Relaxed structures from a DFT study of interstitial O near the interface of amorphous Al2O3 on amorphous In3GaZn2O8

They can include metastable forms and reference structures, such as a clean host or a free molecule. Learned potentials proposed many of the starting structures, and made any amorphous part.

A periodic cell (Al52Ga10In30O159Zn20, charge +2), relaxed in r2SCAN:
271
Lattice="11 0 0 0 11 0 0 0 26.1985" pbc="T T T"
O 0.33 10.072 0.212
O 7.542 9.48 0.251
In 8.259 3.517 0.378
In 2.566 3.764 0.639
O 5.567 7.171 0.654
Zn 6.901 0.228 0.804
Zn 3.584 0.346 0.76
O 9.227 5.174 1.042
Ga 5.745 5.276 1.051
In 3.482 7.463 1.102
In 9.398 9.114 1.074
O 5.978 3.195 1.16
O 1.324 7.739 1.164
O 3.866 5.228 1.429
In 0.088 6.045 1.398
Zn 0.065 2.434 1.609
O 9.197 2.256 1.728
O 3.274 9.685 1.738
O 3.305 2.041 1.922
Zn 1.339 9.702 1.958
O 1.049 3.987 2.268
O 9.434 7.505 2.421
O 5.854 0.103 2.458
O 0.869 0.804 2.559
O 8.862 10.521 2.59
Zn 8.461 5.73 2.735
In 5.341 2.127 2.8
O 6.521 5.624 2.788
O 3.942 7.283 3.177
Zn 4.141 5.196 3.417
Ga 10.348 0.103 3.492
Ga 2.348 1.535 3.467
Zn 8.884 2.718 3.552
O 0.564 6.526 3.62
In 4.288 9.467 3.564
O 0.257 9.449 3.653
O 7.169 1.968 3.95
O 9.441 4.495 4.036
Ga 10.19 7.747 4.129
O 4.718 3.527 4.241
In 7.277 10.693 4.152
O 3.541 0.366 4.293
In 0.655 4.456 4.304
Zn 2.309 7.137 4.28
O 6.133 8.934 4.287
O 10.048 1.476 4.636
In 6.421 6.889 4.573
O 2.663 5.297 4.81
O 1.78 2.574 4.891
O 8.537 7.115 5.031
O 2.931 8.724 5.249
Zn 1.171 9.505 5.409
O 8.809 10.137 5.626
In 6.337 2.85 5.652
O 6.856 4.981 5.732
O 10.834 8.107 5.919
Zn 4.334 0.471 6.045
O 6.365 0.501 6.006
In 3.184 3.863 6.126
In 8.977 4.983 6.077
O 0.131 4.861 6.304
O 5.136 6.883 6.275
In 9.188 1.003 6.501
Zn 1.175 1.626 6.523
O 4.517 2.347 6.625
O 8.165 2.935 6.77
In 8.866 8.381 6.881
O 1.051 10.702 6.888
Zn 0.4 6.578 7.069
In 3.873 8.237 7.129
Zn 5.858 5.471 7.33
O 10.611 2.155 7.444
O 4.313 10.273 7.606
O 2.115 2.867 7.735
O 9.371 6.405 7.673
O 1.771 7.776 7.885
O 7.155 8.706 8.034
In 6.459 10.736 8.009
O 4.178 4.705 8.066
Ga 0.896 9.475 8.245
O 8.394 0.555 8.412
In 4.007 2.526 8.689
O 10.157 9.141 8.839
O 5.963 1.707 8.915
In 7.801 2.753 8.877
O 6.815 4.816 8.903
In 0.361 3.065 9.14
Zn 8.635 5.597 9.268
O 4.342 7.999 9.253
O 9.426 3.854 9.749
Zn 2.278 7.493 9.83
In 3.953 10.086 9.848
O 1.811 9.646 9.851
O 3.26 1.054 9.953
In 6.582 8.172 9.994
In 4.806 5.202 10.057
In 9.262 0.059 10.238
O 6.07 10.221 10.182
O 10.889 1.295 10.261
O 1.795 3.792 10.42
O 8.513 7.179 10.441
Ga 10.155 8.061 10.405
Zn 1.521 0.44 10.648
O 0.538 6.915 10.649
O 4.604 3.239 10.703
Zn 5.947 1.583 10.906
O 7.955 1.665 10.897
O 3.185 6.283 11.065
O 6.017 6.46 11.167
Ga 2.978 2.805 11.562
O 9.833 9.515 11.581
In 1.367 5.338 11.919
In 9.174 2.944 11.962
O 3.746 9.53 11.989
Zn 7.91 6.359 12.172
O 2.08 1.349 12.273
In 4.478 7.442 12.298
O 10.789 4.016 12.518
O 6.242 8.578 12.594
O 5.303 1.219 12.668
O 7.959 4.539 12.687
Zn 5.487 10.337 12.788
O 2.895 4.117 12.857
O 10.01 1.34 13.264
Ga 9.908 8.985 13.392
O 8.694 7.567 13.502
Ga 0.823 1.468 13.58
In 2.441 9.441 13.611
O 0.617 8.368 13.722
O 3.379 7.517 13.982
O 0.892 5.671 14.067
Ga 5.906 2.036 14.182
O 5.668 3.866 14.251
Al 10.908 4.254 14.264
O 7.727 2.394 14.427
Al 7.516 4.207 14.367
Zn 3.827 4.425 14.415
In 7.07 8.451 14.537
O 1.333 10.966 14.507
O 6.336 10.42 14.621
O 0.914 2.881 14.743
O 9.416 9.907 14.941
Al 0.739 7.115 14.985
In 9.167 1.05 15.223
O 9.424 4.499 15.244
O 7.223 5.682 15.379
O 3.103 9.418 15.668
Al 3.628 7.654 15.841
O 5.232 1.551 15.89
O 4.005 5.761 15.883
O 10.25 7.28 15.913
O 5.549 7.663 15.91
Al 8.832 6.201 16.083
Al 6.131 0.047 16.244
O 1.931 6.934 16.236
Al 1.851 10.554 16.186
O 3.007 3.526 16.261
Al 5.707 5.834 16.391
O 8.02 8.117 16.442
Al 1.236 2.647 16.521
Al 9.775 8.954 16.476
O 10.391 2.083 16.686
Al 2.359 5.215 16.672
O 7.797 0.405 16.751
O 2.091 1.143 16.85
Al 4.535 2.853 16.928
O 0.415 9.731 16.928
O 0.657 4.358 16.979
Al 9.752 3.694 17.234
O 5.704 4.171 17.213
O 5.54 9.825 17.356
Al 6.514 8.22 17.46
O 8.856 5.262 17.62
O 8.026 2.933 17.749
O 3.842 7.784 17.861
O 6.541 6.392 17.975
Al 7.23 4.482 18.111
O 9.193 9.057 18.21
Al 7.895 1.274 18.286
O 2.692 10.31 18.252
O 4.221 2.04 18.437
O 2.534 5.331 18.429
Al 4.155 9.415 18.358
Al 0.996 9.695 18.622
Al 2.579 1.169 18.691
O 1.442 2.605 18.725
Al 2.688 6.992 18.928
Al 1.094 4.394 19.046
O 10.211 3.55 19.091
O 6.472 0.639 19.155
O 1.293 8.048 19.165
O 6.726 8.537 19.235
O 9.308 0.973 19.333
O 10.18 9.209 19.303
O 0.788 0.244 19.52
Al 10.884 1.912 19.455
O 0.053 5.785 19.453
Al 7.184 6.832 19.696
O 7.472 4.788 19.871
Al 9.408 5.066 19.88
Al 10.672 7.433 19.915
Al 5.078 1.596 19.961
O 8.922 6.872 20.009
O 4.52 9.418 20.157
Al 6.363 10.027 20.276
Al 9.433 10.521 20.292
O 3.331 0.963 20.415
O 3.403 6.831 20.531
O 1.829 4.327 20.866
O 5.91 6.436 20.894
O 5.894 2.888 20.962
O 7.95 10.234 21.065
O 0.424 1.944 21.215
Al 6.112 4.684 21.323
Al 4.803 7.814 21.294
Al 0.963 0.239 21.426
O 5.56 0.418 21.381
O 2.079 9.862 21.532
Al 3.788 10.558 21.472
O 9.797 4.673 21.589
Al 2.923 5.523 21.605
O 0.128 7.485 21.622
O 10.421 10.429 21.706
O 6.141 8.83 21.982
Al 1.355 3.119 22.061
O 4.334 4.617 22.208
Al 6.475 1.736 22.293
Al 1.7 8.195 22.392
Al 0.067 5.764 22.504
O 3.598 8.264 22.599
O 8.149 2.292 22.677
Al 7.535 9.593 22.663
O 7.159 4.864 22.832
O 1.838 6.322 22.757
Al 8.794 4.092 22.945
O 2.737 2.444 23.005
O 0.599 4.061 23.304
O 3.962 10.938 23.292
O 0.99 0.45 23.407
Al 10.445 10.026 23.413
Al 4.115 3.436 23.515
O 8.971 8.921 23.459
O 7.018 0.098 23.585
O 5.563 2.418 23.69
O 9.796 5.911 23.755
Al 2.624 0.883 23.87
O 0.732 8.832 23.858
O 4.971 6.422 24.139
Al 8.486 1.473 24.247
Al 6.531 5.764 24.243
Al 4.114 7.898 24.224
Al 5.386 10.8 24.35
Al 9.22 7.398 24.411
O 9.81 0.327 24.558
O 9.312 3.377 24.589
O 7.526 7.128 24.841
O 5.346 9.099 24.831
Al 0.044 3.853 24.943
O 3.985 3.4 25.304
Al 0.5 0.614 25.358
O 2.781 8.036 25.354
O 2.318 0.622 25.547
Al 5.662 2.593 25.596
O 6.582 4.612 25.591
Al 0.992 8.415 25.622
O 7.437 1.785 25.662
O 5.164 0.765 25.835
O 10.239 7.763 25.804
Al 6.517 8.213 25.833
O 0.427 2.338 25.854
O 0.992 4.954 25.959

A periodic cell (Al52Ga10In30O159Zn20, charge +2), relaxed in r2SCAN:
271
Lattice="11 0 0 0 11 0 0 0 26.1985" pbc="T T T"
O 7.542 9.484 0.249
O 0.336 10.073 0.204
In 8.256 3.52 0.385
In 2.561 3.754 0.641
O 5.558 7.17 0.649
Zn 6.916 0.236 0.807
Zn 3.596 0.338 0.762
O 9.225 5.176 1.04
Ga 5.738 5.275 1.054
In 3.474 7.457 1.099
In 9.399 9.117 1.069
O 5.98 3.196 1.162
O 1.321 7.74 1.16
O 3.86 5.222 1.429
In 0.085 6.046 1.397
Zn 0.06 2.424 1.61
O 9.192 2.248 1.723
O 3.273 9.678 1.735
O 3.303 2.033 1.919
Zn 1.336 9.707 1.953
O 1.047 3.974 2.269
O 9.428 7.504 2.411
O 5.85 0.1 2.45
O 0.863 0.793 2.561
O 8.855 10.521 2.583
Zn 8.456 5.728 2.733
In 5.337 2.123 2.795
O 6.517 5.621 2.784
O 3.936 7.272 3.175
Zn 4.121 5.183 3.418
Ga 10.337 0.096 3.498
Ga 2.344 1.529 3.462
Zn 8.878 2.709 3.547
O 0.556 6.514 3.609
O 0.245 9.439 3.642
In 4.282 9.459 3.56
O 7.163 1.961 3.949
O 9.43 4.487 4.031
Ga 10.184 7.738 4.114
In 7.266 10.686 4.144
O 4.703 3.516 4.237
O 3.54 0.36 4.291
In 0.64 4.445 4.301
Zn 2.3 7.123 4.27
O 6.125 8.928 4.284
O 10.042 1.473 4.639
In 6.403 6.879 4.568
O 2.647 5.286 4.814
O 1.768 2.565 4.883
O 8.527 7.103 5.014
O 2.918 8.718 5.232
Zn 1.157 9.493 5.395
In 6.323 2.852 5.642
O 8.811 10.134 5.6
O 6.847 4.973 5.726
O 10.825 8.089 5.907
Zn 4.333 0.473 6.04
O 6.366 0.498 6.011
In 3.157 3.847 6.133
In 8.961 4.975 6.072
O 0.108 4.845 6.302
O 5.116 6.864 6.258
In 9.145 0.995 6.495
Zn 1.138 1.607 6.494
O 4.515 2.344 6.632
O 8.136 2.925 6.778
In 8.857 8.371 6.84
O 1.05 10.681 6.878
Zn 0.382 6.559 7.069
In 3.848 8.217 7.1
Zn 5.829 5.447 7.323
O 10.585 2.097 7.449
O 4.308 10.266 7.607
O 2.094 2.825 7.722
O 9.342 6.402 7.679
O 1.748 7.767 7.869
O 7.132 8.714 7.958
In 6.442 10.74 8.014
O 4.137 4.691 8.06
Ga 0.861 9.458 8.224
O 8.368 0.543 8.431
In 3.978 2.51 8.691
O 10.119 9.129 8.825
In 7.773 2.736 8.875
O 6.776 4.818 8.921
O 5.935 1.675 8.955
In 0.336 2.998 9.129
O 4.352 7.955 9.188
Zn 8.62 5.554 9.265
O 9.408 3.819 9.751
Zn 2.206 7.512 9.829
In 6.515 8.056 9.832
O 1.793 9.62 9.826
In 3.928 10.067 9.803
O 3.24 1.046 9.983
In 4.715 5.23 10.042
O 6.062 10.091 10.24
In 9.214 0.033 10.265
O 10.853 1.248 10.3
Ga 10.076 8.001 10.345
O 1.78 3.709 10.404
O 8.427 7.127 10.451
O 0.454 6.851 10.566
Zn 1.492 0.398 10.659
O 4.576 3.264 10.698
O 7.937 1.672 10.929
Zn 5.939 1.78 10.958
O 3.136 6.324 11.062
O 5.925 6.484 11.185
Ga 2.964 2.725 11.559
O 9.681 9.398 11.576
In 1.368 5.306 11.827
O 3.758 9.478 11.927
In 9.159 2.978 11.966
Zn 7.739 6.402 12.201
O 2.093 1.25 12.319
In 4.438 7.449 12.358
Zn 5.636 10.287 12.372
O 10.754 4.082 12.503
O 5.293 1.125 12.619
O 7.851 4.54 12.656
O 2.866 4.074 12.811
O 6.272 8.524 12.756
O 10.031 1.426 13.285
Ga 9.959 8.854 13.35
O 0.743 8.437 13.485
Ga 0.837 1.458 13.621
In 2.54 9.624 13.602
O 8.671 7.365 13.73
O 0.994 5.709 13.977
O 3.299 7.591 14.023
Ga 5.902 1.74 14.237
O 5.498 3.63 14.203
Al 7.196 4.116 14.228
Al 0.035 4.279 14.224
O 7.682 2.397 14.411
Zn 3.738 4.333 14.423
In 7.114 8.745 14.614
O 1.321 10.979 14.598
O 1.02 2.913 14.725
O 9.379 9.956 14.735
O 6.39 10.703 14.702
Al 0.998 7.219 14.789
In 9.149 1.114 15.197
O 9.656 4.59 15.292
O 7.245 5.565 15.306
Al 8.995 6.286 15.369
O 10.381 7.522 15.533
O 3.119 9.446 15.696
O 4.072 5.804 15.843
Al 3.673 7.682 15.866
O 5.673 7.715 15.922
O 5.254 1.57 16.029
O 1.956 6.947 16.225
O 3.028 3.573 16.272
Al 9.828 9.059 16.261
Al 1.876 10.566 16.287
Al 6.201 0.125 16.416
Al 5.781 5.88 16.37
Al 1.282 2.667 16.514
O 10.436 2.104 16.624
O 8.104 8.607 16.559
Al 2.4 5.256 16.69
O 7.908 0.451 16.823
O 2.139 1.184 16.869
O 0.305 9.823 16.935
Al 4.534 2.89 16.973
O 0.705 4.361 17.028
Al 9.853 3.71 17.171
O 5.691 4.22 17.231
O 9.173 6.441 17.236
O 5.541 9.844 17.409
Al 6.6 8.286 17.49
O 8.07 2.997 17.735
O 8.923 5.193 17.82
O 3.87 7.782 17.848
O 6.629 6.423 17.958
Al 7.178 4.478 18.152
O 2.612 10.286 18.208
Al 7.96 1.35 18.342
Al 4.109 9.43 18.344
O 2.566 5.347 18.443
O 4.197 2.102 18.487
Al 2.561 1.168 18.721
Al 0.834 9.672 18.67
O 1.452 2.61 18.768
Al 2.704 7.011 18.935
O 6.485 0.702 19.124
O 10.232 3.543 19.097
Al 1.114 4.403 19.055
O 1.314 8.044 19.138
O 6.853 8.58 19.245
O 10.14 9.151 19.262
O 9.338 0.965 19.375
O 0.8 0.259 19.542
Al 10.898 1.916 19.506
O 0.062 5.798 19.475
Al 7.203 6.851 19.715
O 7.445 4.764 19.896
Al 9.43 5.045 19.914
Al 10.637 7.489 19.87
Al 5.074 1.612 19.972
O 8.918 6.828 20.062
O 4.538 9.412 20.131
Al 6.383 10.051 20.272
Al 9.47 10.419 20.252
O 3.344 0.933 20.411
O 3.414 6.846 20.538
O 1.835 4.343 20.878
O 5.912 6.451 20.883
O 5.886 2.891 20.986
O 7.964 10.273 21.064
O 0.436 1.95 21.254
Al 6.109 4.692 21.334
Al 4.81 7.825 21.299
Al 0.951 0.237 21.447
O 5.573 0.418 21.363
O 2.079 9.865 21.537
Al 3.795 10.54 21.474
O 9.813 4.643 21.608
Al 2.929 5.539 21.608
O 0.133 7.474 21.6
O 10.412 10.438 21.723
O 6.151 8.845 21.968
Al 1.367 3.134 22.078
O 4.336 4.63 22.213
Al 6.484 1.73 22.304
Al 1.695 8.213 22.385
Al 0.067 5.769 22.502
O 3.606 8.289 22.596
Al 7.545 9.616 22.649
O 8.149 2.309 22.689
O 7.158 4.879 22.837
O 1.839 6.346 22.751
O 2.749 2.446 23.005
Al 8.79 4.1 22.96
O 0.627 4.086 23.322
O 3.977 10.946 23.287
O 1.001 0.448 23.423
Al 10.434 10.03 23.419
Al 4.122 3.441 23.519
O 8.961 8.927 23.463
O 7.016 0.112 23.578
O 5.566 2.421 23.695
O 9.787 5.92 23.743
Al 2.638 0.886 23.872
O 0.722 8.83 23.852
O 4.97 6.436 24.124
Al 6.527 5.772 24.25
Al 4.114 7.911 24.223
Al 8.5 1.489 24.253
Al 9.213 7.403 24.411
Al 5.394 10.806 24.354
O 9.814 0.336 24.565
O 9.324 3.383 24.596
O 5.347 9.105 24.833
O 7.523 7.13 24.852
Al 0.055 3.858 24.952
O 3.986 3.405 25.306
O 2.778 8.039 25.347
Al 0.514 0.616 25.353
O 2.333 0.624 25.549
Al 5.664 2.597 25.597
O 6.575 4.612 25.591
Al 0.989 8.416 25.618
O 7.441 1.792 25.662
O 5.171 0.77 25.838
O 10.237 7.767 25.8
Al 6.515 8.218 25.838
O 0.445 2.341 25.855
O 0.996 4.962 25.966

A periodic cell (Al52Ga10In30O159Zn20), relaxed in r2SCAN:
271
Lattice="11 0 0 0 11 0 0 0 26.1985" pbc="T T T"
O 7.544 9.484 0.241
O 0.337 10.075 0.203
In 8.25 3.526 0.394
In 2.559 3.748 0.639
O 5.554 7.178 0.645
Zn 6.938 0.245 0.806
Zn 3.603 0.336 0.767
O 9.227 5.185 1.024
Ga 5.737 5.282 1.051
In 3.47 7.457 1.098
In 9.398 9.11 1.07
O 5.98 3.194 1.151
O 1.314 7.739 1.155
O 3.858 5.221 1.42
In 0.089 6.037 1.406
Zn 0.05 2.421 1.615
O 9.183 2.238 1.71
O 3.272 9.676 1.738
O 3.295 2.03 1.913
Zn 1.335 9.714 1.955
O 1.043 3.975 2.264
O 5.853 0.105 2.431
O 9.441 7.498 2.407
O 0.862 0.791 2.563
O 8.855 10.512 2.578
Zn 8.461 5.726 2.729
In 5.337 2.119 2.786
O 6.525 5.627 2.766
O 3.927 7.262 3.167
Zn 4.117 5.177 3.421
Ga 10.329 0.092 3.505
Ga 2.343 1.536 3.47
Zn 8.868 2.712 3.537
O 0.562 6.507 3.61
O 0.246 9.438 3.64
In 4.279 9.449 3.568
O 7.157 1.957 3.947
O 9.435 4.489 4.022
Ga 10.189 7.733 4.118
In 7.265 10.691 4.149
O 4.703 3.511 4.205
O 6.142 8.92 4.229
O 3.54 0.358 4.283
In 0.641 4.432 4.307
Zn 2.303 7.113 4.284
O 10.027 1.481 4.623
In 6.411 6.877 4.574
O 2.65 5.279 4.825
O 1.759 2.568 4.883
O 8.537 7.114 5.008
O 2.928 8.71 5.224
Zn 1.166 9.487 5.391
In 6.303 2.87 5.629
O 8.824 10.143 5.594
O 6.852 4.98 5.689
O 10.835 8.084 5.906
Zn 4.319 0.487 6.045
O 6.349 0.484 6
In 8.956 4.964 6.072
In 3.119 3.871 6.197
O 0.106 4.837 6.302
O 5.14 6.896 6.259
In 9.138 1.017 6.495
Zn 1.146 1.582 6.51
O 4.506 2.359 6.617
O 8.105 2.929 6.77
In 8.867 8.38 6.841
O 1.13 10.649 6.885
Zn 0.375 6.55 7.077
In 3.859 8.218 7.105
Zn 5.851 5.452 7.319
O 10.582 2.022 7.486
O 4.307 10.27 7.606
O 2.104 2.806 7.74
O 9.34 6.4 7.672
O 1.759 7.748 7.872
O 7.146 8.721 7.962
In 6.438 10.744 8.011
O 4.142 4.698 8.061
Ga 0.877 9.447 8.226
O 8.358 0.532 8.434
In 3.979 2.513 8.695
O 10.133 9.12 8.823
O 5.935 1.677 8.948
In 7.775 2.743 8.87
O 6.794 4.817 8.938
In 0.345 2.966 9.113
O 4.371 7.964 9.192
Zn 8.63 5.552 9.271
O 9.421 3.813 9.75
Zn 2.202 7.503 9.832
In 6.524 8.059 9.836
O 1.794 9.611 9.836
In 3.929 10.067 9.804
O 3.243 1.039 9.99
In 4.736 5.23 10.029
O 6.066 10.095 10.241
In 9.216 0.032 10.261
O 10.844 1.258 10.363
O 1.772 3.693 10.411
Ga 10.083 8.003 10.357
O 8.434 7.13 10.453
O 0.451 6.84 10.569
Zn 1.493 0.399 10.667
O 4.581 3.266 10.697
O 7.936 1.671 10.929
Zn 5.944 1.791 10.957
O 3.145 6.324 11.053
O 5.934 6.484 11.191
Ga 2.969 2.731 11.567
O 9.685 9.397 11.583
In 1.383 5.296 11.831
In 9.185 2.973 11.941
O 3.756 9.482 11.926
Zn 7.749 6.386 12.202
O 2.109 1.246 12.334
In 4.44 7.45 12.349
Zn 5.632 10.297 12.367
O 10.756 4.093 12.507
O 5.296 1.133 12.619
O 7.854 4.519 12.649
O 2.873 4.078 12.812
O 6.263 8.538 12.751
O 10.036 1.445 13.298
Ga 9.962 8.835 13.368
O 0.758 8.433 13.459
Ga 0.844 1.461 13.625
In 2.54 9.626 13.602
O 8.653 7.364 13.72
O 0.994 5.708 13.986
O 3.314 7.597 14.021
Ga 5.904 1.738 14.243
O 5.504 3.627 14.208
Al 7.208 4.112 14.23
Al 0.034 4.277 14.228
O 7.68 2.392 14.43
Zn 3.742 4.332 14.421
In 7.111 8.743 14.607
O 1.317 10.976 14.602
O 1.016 2.911 14.735
O 9.387 9.977 14.726
O 6.379 10.705 14.701
Al 0.987 7.224 14.785
In 9.158 1.125 15.209
O 9.648 4.574 15.286
O 7.239 5.562 15.302
Al 9.006 6.277 15.417
O 10.371 7.562 15.485
O 3.111 9.443 15.701
O 4.071 5.801 15.846
Al 3.671 7.678 15.864
O 5.667 7.716 15.921
O 5.25 1.567 16.037
O 1.952 6.947 16.217
O 3.029 3.57 16.281
Al 9.813 9.065 16.255
Al 1.867 10.564 16.289
Al 6.204 0.12 16.415
Al 5.782 5.88 16.37
Al 1.276 2.669 16.522
O 8.083 8.663 16.547
O 10.433 2.11 16.648
Al 2.395 5.256 16.689
O 7.904 0.458 16.827
O 2.132 1.182 16.872
O 0.294 9.827 16.94
Al 4.538 2.893 16.978
O 0.707 4.362 17.029
Al 9.85 3.726 17.191
O 5.693 4.222 17.235
O 9.187 6.446 17.22
O 5.534 9.845 17.412
Al 6.609 8.287 17.485
O 8.058 2.987 17.753
O 8.904 5.177 17.829
O 3.859 7.779 17.85
O 6.611 6.433 17.961
Al 7.19 4.487 18.15
O 2.609 10.286 18.211
Al 7.956 1.346 18.348
Al 4.104 9.425 18.34
O 2.566 5.346 18.442
O 4.198 2.098 18.492
Al 2.559 1.167 18.721
Al 0.824 9.667 18.672
O 1.457 2.611 18.772
Al 2.693 7.007 18.94
O 6.483 0.693 19.133
O 10.237 3.534 19.107
Al 1.107 4.411 19.06
O 1.313 8.048 19.142
O 6.853 8.584 19.245
O 10.138 9.151 19.273
O 9.335 0.96 19.381
O 0.798 0.259 19.541
Al 10.898 1.915 19.503
O 0.063 5.798 19.472
Al 7.205 6.848 19.71
O 7.421 4.764 19.902
Al 9.435 5.059 19.885
Al 10.631 7.48 19.885
Al 5.072 1.606 19.978
O 8.907 6.826 20.073
O 4.533 9.408 20.13
Al 6.38 10.05 20.268
Al 9.467 10.417 20.257
O 3.341 0.927 20.415
O 3.406 6.845 20.544
O 1.846 4.343 20.885
O 5.907 6.456 20.883
O 5.881 2.882 20.995
O 7.959 10.274 21.066
O 0.442 1.95 21.253
Al 6.114 4.691 21.323
Al 4.806 7.825 21.294
Al 0.949 0.238 21.444
O 5.567 0.411 21.367
O 2.069 9.864 21.541
Al 3.787 10.528 21.477
O 9.816 4.652 21.591
Al 2.924 5.545 21.628
O 0.122 7.492 21.608
O 10.403 10.459 21.73
O 6.147 8.843 21.972
Al 1.364 3.14 22.076
O 4.342 4.633 22.216
Al 6.489 1.723 22.307
Al 1.674 8.192 22.374
Al 0.073 5.797 22.475
O 3.604 8.302 22.589
Al 7.538 9.619 22.648
O 8.152 2.319 22.687
O 7.158 4.885 22.836
O 1.851 6.34 22.783
O 2.748 2.451 23.007
Al 8.805 4.13 22.953
O 0.614 4.081 23.318
O 3.972 10.949 23.289
O 1.001 0.454 23.43
Al 10.432 10.031 23.419
Al 4.124 3.442 23.513
O 8.956 8.934 23.466
O 7.006 0.114 23.569
O 5.566 2.421 23.695
O 9.779 5.915 23.73
Al 2.637 0.892 23.874
O 0.722 8.838 23.857
O 4.967 6.446 24.128
Al 6.522 5.777 24.243
Al 4.104 7.917 24.215
Al 8.526 1.528 24.255
Al 9.212 7.403 24.399
Al 5.392 10.81 24.35
O 9.815 0.344 24.567
O 9.323 3.383 24.595
O 7.521 7.134 24.844
O 5.342 9.11 24.829
Al 0.056 3.862 24.949
O 3.986 3.405 25.301
Al 0.517 0.618 25.352
O 2.778 8.05 25.351
O 2.337 0.627 25.553
Al 5.663 2.594 25.592
O 6.574 4.623 25.588
Al 0.986 8.418 25.615
O 7.443 1.797 25.652
O 5.171 0.771 25.833
O 10.232 7.771 25.79
Al 6.511 8.221 25.831
O 0.447 2.344 25.855
O 0.998 4.964 25.963
